## TiN(111) with a full layer of O in the places of the next N, and H on one O in three, carrying the product of O-H* + WCl5 → O-WCl4* + HCl, H2 adsorbed, 0.93 nm² cell
r2SCAN+rVV10 results
remark: not checked against measurements; the precursor's own reaction is doubtful
molecular adsorption energy (negative if bound): -0.06 eV

## clean W(110), HfCl4 adsorbed on a full inhibitor layer of (3-aminopropyl)triethoxysilane (bound by APTES → SiC7H18NO2* + C2H5O*; 1.3 per nm²), less one molecule per cell,, 1.48 nm² cell
r2SCAN+rVV10 results
remark: not checked against measurements
molecular adsorption energy (negative if bound): -3.29 eV

## amorphous HfO2 with 6.7 OH per nm², (cyclopentadienyl)tris(dimethylamido)hafnium adsorbed on a full inhibitor layer of 1-octanethiol (bound by OctSH + OH* → C8H17S* + H2O; 4.2 per nm²), less one molecule per cell,, 1.19 nm² cell
ωB97M-V//r2SCAN+rVV10 results
remark: not checked against measurements; one patch of a glass that a learned potential made
molecular adsorption energy (negative if bound): -1.09 eV

## wurtzite CoO(0001) with 5.7 bridging OH per nm² (a model of native cobalt oxide), tricarbonyl(trimethylenemethane)ruthenium adsorbed on a full inhibitor layer of aniline (bound by aniline + OH* → C6H6N* + H2O; 3.6 per nm²), 1.40 nm² cell
HSE06-D3(BJ)//r2SCAN+rVV10 results
remark: not checked against measurements
molecular adsorption energy (negative if bound): -0.68 eV

## dried a-SiO2 with strained, exposed Si sites and 1.4 free OH/nm², bis(ethylcyclopentadienyl)ruthenium adsorbed on a full inhibitor layer of aniline (bound by aniline → C6H6N* + H*; 1.4 per nm²), 1.45 nm² cell
rev-vdW-DF2//r2SCAN+rVV10 results
remark: not checked against measurements; one patch of a glass that a learned potential made; the slab has a lower form
molecular adsorption energy (negative if bound): -0.85 eV

## bare Ru(0001), triisobutylaluminium adsorbed on a full inhibitor layer of aniline (bound by aniline → C6H6N* + ½ H2; 1.9 per nm²), 1.57 nm² cell
rev-vdW-DF2//r2SCAN+rVV10 results
remark: not checked against measurements
molecular adsorption energy (negative if bound): -1.67 eV

## amorphous MoO3 with 4.1 OH per nm² (a model of molybdenum's native oxide), bis(ethylcyclopentadienyl)ruthenium adsorbed on a full inhibitor layer of 3-hexyne (bound by hexyne + H* → C6H11*; 2.7 per nm²), 1.46 nm² cell
rev-vdW-DF2//r2SCAN+rVV10 results
remark: not checked against measurements; one patch of a glass that a learned potential made
molecular adsorption energy (negative if bound): -0.59 eV

## amorphous Al2O3 with adsorbed O-Ru(C6H6)(chd·H)* (OH density 7.2 per nm²) from the addition of Ru(C6H6)(chd) to O-H* with no gas-phase byproduct, H2 adsorbed, 1.11 nm² cell
r2SCAN+rVV10 results
remark: not checked against measurements; one patch of a glass that a learned potential made; the slab has a lower form
molecular adsorption energy (negative if bound): -0.12 eV

## wurtzite-phase ZnO(0001) hydroxylated to a coverage of 5.6 bridge-bonded OH per nm², tetrakis(dimethylamido)hafnium adsorbed on a full inhibitor layer of butanethiol (bound by BuSH + OH* → C4H9S* + H2O; 5.5 per nm²), less one molecule per cell,, 1.44 nm² cell
HSE06-D3(BJ)//r2SCAN+rVV10 results
remark: not checked against measurements; the polar slab has an unscreened field
molecular adsorption energy (negative if bound): -0.57 eV

## clean TiC(100), RuO4 adsorbed, 1.21 nm² cell
r2SCAN+rVV10 results
remark: not checked against measurements; a structure isn't fully relaxed
molecular adsorption energy (negative if bound): -4.41 eV

## clean Cu(111), tricarbonyl(trimethylenemethane)ruthenium adsorbed on a full inhibitor layer of butyl(dimethylamino)dimethylsilane (bound by SiMe2(nBu)(NMe2) → SiC8H20N* + ½ H2; 1.3 per nm²), less one molecule per cell,, 1.48 nm² cell
rev-vdW-DF2//r2SCAN+rVV10 results
remark: not checked against measurements
molecular adsorption energy (negative if bound): -0.58 eV

## amorphous Si3N4 film surface with NH2 and NH site densities of 4.3 and 4.3 nm⁻², respectively, H2O adsorbed on a full inhibitor layer of 1,2,4-triazole (bound by triazole + NH2* → C2H2N3* + NH3; 3.4 per nm²), 1.16 nm² cell
r2SCAN+rVV10 results
remark: this method missed its lab check on layers' densities and losses; one patch of a glass that a learned potential made; the slab has a lower form
molecular adsorption energy (negative if bound): -0.80 eV

## clean Mo(110), MoF6 adsorbed on a full inhibitor layer of pyridine (bound by pyridine → C5H4N* + ½ H2; 4.6 per nm²), less one molecule per cell,, 1.54 nm² cell
optB88-vdW//r2SCAN+rVV10 results
remark: not checked against measurements; the inhibitors move aside, over an unknown barrier
molecular adsorption energy (negative if bound): -2.53 eV